fluorinated α-Al2O3(0001) with 15.3 F/nm², reaction AlBr2* + F* + HBr(g) → AlBr3* + HF(g) at a top Al atom (originally bonded to 3 O and 3 F), A = 1.37 nm² per surface cell by rev-vdW-DF2//r2SCAN+rVV10 (remark: not checked against measurements; a state may be metastable) → reaction energy of the ligand uptake step 0.82 eV
a-HfO2 surface, F surface density 6.7 nm⁻², reaction Hf(OCH3)2* + F* + CH3OH(g) → Hf(OCH3)3* + HF(g) at a top Hf atom (originally bonded to 5 F and 1 O), A = 1.19 nm² per surface cell by r2SCAN+rVV10 (remark: not checked against measurements; one patch of a glass that a learned potential made; the surface is metastable, as it has a lower form) → reaction energy of the ligand uptake step 0.32 eV
α-AlF3(01-12) with an added AlF3 monomer, reaction AlI* + F* + SiI4(g) → AlI2* + SiFI3(g) at the added Al atom (originally bonded to 5 F), A = 1.92 nm² per surface cell by r2SCAN+rVV10 (remark: not checked against measurements; a state may be metastable) → reaction energy of the ligand uptake step 0.06 eV
ZrF4 (β polymorph), (-111) surface, reaction Zr(CH3)2* + F* + Al(CH3)3(g) → Zr(CH3)3* + AlF(CH3)2(g) at a top Zr atom (originally bonded to 6 F), A = 1.80 nm² per surface cell by HSE06-D3(BJ)//r2SCAN+rVV10 (remark: not checked against measurements) → reaction energy of the ligand uptake step 0.60 eV